Calculated properties

Crystal; System; Theory; Remark; Result
gaseous Ph; name: phenyl radical; G0W0@ωB97X-D3(BJ)//ωB97X-D3(BJ); not checked against measurements; "electron binding energy of occupied level 1, numbered downward from the highest with degenerate levels taken together 9.4 eV; electron binding energy of occupied level 2, numbered downward from the highest with degenerate levels taken together 9.5 eV; electron binding energy of occupied level 3, numbered downward from the highest with degenerate levels taken together 9.6 eV; electron binding energy of occupied level 4, numbered downward from the highest with degenerate levels taken together 12.8 eV; electron binding energy of occupied level 5, numbered downward from the highest with degenerate levels taken together 12.9 eV; electron binding energy of occupied level 6, numbered downward from the highest with degenerate levels taken together 13.4 eV"
gaseous AuBr2; name: gold dibromide; G0W0@ωB97X-D3(BJ)//ωB97X-D3(BJ); not checked against measurements; "electron binding energy of occupied level 1, numbered downward from the highest with degenerate levels taken together 10.0 eV; electron binding energy of occupied level 2, numbered downward from the highest with degenerate levels taken together 10.2 eV; electron binding energy of occupied level 3, numbered downward from the highest with degenerate levels taken together 10.3 eV; electron binding energy of occupied level 4, numbered downward from the highest with degenerate levels taken together 10.6 eV; electron binding energy of occupied level 5, numbered downward from the highest with degenerate levels taken together 11.2 eV; electron binding energy of occupied level 6, numbered downward from the highest with degenerate levels taken together 11.3 eV"
gaseous MoMe(CO); name: carbonyl(methyl)molybdenum; G0W0@ωB97X-D3(BJ)//ωB97X-D3(BJ); not checked against measurements; "electron binding energy of occupied level 1, numbered downward from the highest with degenerate levels taken together 7.9 eV; electron binding energy of occupied level 2, numbered downward from the highest with degenerate levels taken together 8.6 eV; electron binding energy of occupied level 3, numbered downward from the highest with degenerate levels taken together 8.8 eV; electron binding energy of occupied level 4, numbered downward from the highest with degenerate levels taken together 8.9 eV; electron binding energy of occupied level 5, numbered downward from the highest with degenerate levels taken together 9.4 eV; electron binding energy of occupied level 6, numbered downward from the highest with degenerate levels taken together 12.9 eV"
gaseous Si(CH2SiMe3)(OMe)3; name: trimethoxy(trimethylsilylmethyl)silane; G0W0@ωB97X-D3(BJ)//ωB97X-D3(BJ); -; "electron binding energy of occupied level 1, numbered downward from the highest with degenerate levels taken together 10.2 eV; electron binding energy of occupied level 2, numbered downward from the highest with degenerate levels taken together 10.6 eV; electron binding energy of occupied level 3, numbered downward from the highest with degenerate levels taken together 10.7 eV; electron binding energy of occupied level 4, numbered downward from the highest with degenerate levels taken together 10.8 eV; electron binding energy of occupied level 5, numbered downward from the highest with degenerate levels taken together 10.8 eV; electron binding energy of occupied level 6, numbered downward from the highest with degenerate levels taken together 11.1 eV"
gaseous SiMe2(OSiMe3)2; name: octamethyltrisiloxane; G0W0@ωB97X-D3(BJ)//ωB97X-D3(BJ); -; "electron binding energy of occupied level 1, numbered downward from the highest with degenerate levels taken together 10.3 eV; electron binding energy of occupied level 2, numbered downward from the highest with degenerate levels taken together 10.5 eV; electron binding energy of occupied level 3, numbered downward from the highest with degenerate levels taken together 10.7 eV; electron binding energy of occupied level 4, numbered downward from the highest with degenerate levels taken together 11.0 eV; electron binding energy of occupied level 5, numbered downward from the highest with degenerate levels taken together 12.0 eV; electron binding energy of occupied level 6, numbered downward from the highest with degenerate levels taken together 12.0 eV"
gaseous Et2S2; name: diethyl disulfide; G0W0@ωB97X-D3(BJ)//ωB97X-D3(BJ); -; "electron binding energy of occupied level 1, numbered downward from the highest with degenerate levels taken together 8.9 eV; electron binding energy of occupied level 2, numbered downward from the highest with degenerate levels taken together 9.1 eV; electron binding energy of occupied level 3, numbered downward from the highest with degenerate levels taken together 11.2 eV; electron binding energy of occupied level 4, numbered downward from the highest with degenerate levels taken together 11.9 eV; electron binding energy of occupied level 5, numbered downward from the highest with degenerate levels taken together 12.8 eV; electron binding energy of occupied level 6, numbered downward from the highest with degenerate levels taken together 13.4 eV"
gaseous CF3I; name: trifluoroiodomethane; G0W0@ωB97X-D3(BJ)//ωB97X-D3(BJ); -; "electron binding energy of occupied level 1, numbered downward from the highest with degenerate levels taken together 10.8 eV; electron binding energy of occupied level 2, numbered downward from the highest with degenerate levels taken together 13.2 eV; electron binding energy of occupied level 3, numbered downward from the highest with degenerate levels taken together 15.8 eV; electron binding energy of occupied level 4, numbered downward from the highest with degenerate levels taken together 16.4 eV; electron binding energy of occupied level 5, numbered downward from the highest with degenerate levels taken together 17.4 eV; electron binding energy of occupied level 6, numbered downward from the highest with degenerate levels taken together 19.2 eV"
gaseous GaMe2(SiCl3); name: dimethyl(trichlorosilyl)gallium; G0W0@ωB97X-D3(BJ)//ωB97X-D3(BJ); -; electron binding energy of occupied level 1, numbered downward from the highest with degenerate levels taken together 9.6 eV
gaseous GeMe(OH)3; name: trihydroxy(methyl)germane; G0W0@ωB97X-D3(BJ)//ωB97X-D3(BJ); -; "electron binding energy of occupied level 1, numbered downward from the highest with degenerate levels taken together 11.3 eV; electron binding energy of occupied level 2, numbered downward from the highest with degenerate levels taken together 11.9 eV; electron binding energy of occupied level 3, numbered downward from the highest with degenerate levels taken together 13.1 eV; electron binding energy of occupied level 4, numbered downward from the highest with degenerate levels taken together 13.4 eV; electron binding energy of occupied level 5, numbered downward from the highest with degenerate levels taken together 14.5 eV; electron binding energy of occupied level 6, numbered downward from the highest with degenerate levels taken together 14.8 eV"
gaseous Sb(SiH3)2; name: bis(silyl)antimony; G0W0@ωB97X-D3(BJ)//ωB97X-D3(BJ); not checked against measurements; "electron binding energy of occupied level 1, numbered downward from the highest with degenerate levels taken together 8.4 eV; electron binding energy of occupied level 2, numbered downward from the highest with degenerate levels taken together 9.2 eV; electron binding energy of occupied level 3, numbered downward from the highest with degenerate levels taken together 9.5 eV; electron binding energy of occupied level 4, numbered downward from the highest with degenerate levels taken together 9.9 eV; electron binding energy of occupied level 5, numbered downward from the highest with degenerate levels taken together 10.1 eV; electron binding energy of occupied level 6, numbered downward from the highest with degenerate levels taken together 12.5 eV"
gaseous Si(NEt2)(OMe)2; name: (diethylamido)dimethoxosilicon; G0W0@ωB97X-D3(BJ)//ωB97X-D3(BJ); not checked against measurements; "electron binding energy of occupied level 1, numbered downward from the highest with degenerate levels taken together 7.4 eV; electron binding energy of occupied level 2, numbered downward from the highest with degenerate levels taken together 8.6 eV; electron binding energy of occupied level 3, numbered downward from the highest with degenerate levels taken together 9.2 eV; electron binding energy of occupied level 4, numbered downward from the highest with degenerate levels taken together 10.7 eV; electron binding energy of occupied level 5, numbered downward from the highest with degenerate levels taken together 11.1 eV; electron binding energy of occupied level 6, numbered downward from the highest with degenerate levels taken together 11.5 eV"
gaseous InMe2(nBu); name: butyldimethylindium; G0W0@ωB97X-D3(BJ)//ωB97X-D3(BJ); -; electron binding energy of occupied level 1, numbered downward from the highest with degenerate levels taken together 8.7 eV
gaseous AlOI; name: iodooxoaluminium; G0W0@ωB97X-D3(BJ)//ωB97X-D3(BJ); -; electron binding energy of occupied level 1, numbered downward from the highest with degenerate levels taken together 10.0 eV
gaseous Pt(acac); name: (acetylacetonato)platinum; G0W0@ωB97X-D3(BJ)//ωB97X-D3(BJ); not checked against measurements; "electron binding energy of occupied level 1, numbered downward from the highest with degenerate levels taken together 7.5 eV; electron binding energy of occupied level 2, numbered downward from the highest with degenerate levels taken together 8.2 eV; electron binding energy of occupied level 3, numbered downward from the highest with degenerate levels taken together 8.3 eV; electron binding energy of occupied level 4, numbered downward from the highest with degenerate levels taken together 8.5 eV; electron binding energy of occupied level 5, numbered downward from the highest with degenerate levels taken together 8.5 eV; electron binding energy of occupied level 6, numbered downward from the highest with degenerate levels taken together 8.8 eV"
gaseous PMe2(OiPr); name: isopropoxydimethylphosphine; G0W0@ωB97X-D3(BJ)//ωB97X-D3(BJ); -; "electron binding energy of occupied level 1, numbered downward from the highest with degenerate levels taken together 8.7 eV; electron binding energy of occupied level 2, numbered downward from the highest with degenerate levels taken together 10.1 eV; electron binding energy of occupied level 3, numbered downward from the highest with degenerate levels taken together 11.6 eV; electron binding energy of occupied level 4, numbered downward from the highest with degenerate levels taken together 12.1 eV; electron binding energy of occupied level 5, numbered downward from the highest with degenerate levels taken together 13.0 eV; electron binding energy of occupied level 6, numbered downward from the highest with degenerate levels taken together 13.2 eV"
gaseous NiOI; name: iodooxonickel; G0W0@ωB97X-D3(BJ)//ωB97X-D3(BJ); not checked against measurements; "electron binding energy of occupied level 1, numbered downward from the highest with degenerate levels taken together 9.9 eV; electron binding energy of occupied level 2, numbered downward from the highest with degenerate levels taken together 9.9 eV; electron binding energy of occupied level 3, numbered downward from the highest with degenerate levels taken together 11.2 eV; electron binding energy of occupied level 4, numbered downward from the highest with degenerate levels taken together 11.4 eV; electron binding energy of occupied level 5, numbered downward from the highest with degenerate levels taken together 11.7 eV; electron binding energy of occupied level 6, numbered downward from the highest with degenerate levels taken together 11.9 eV"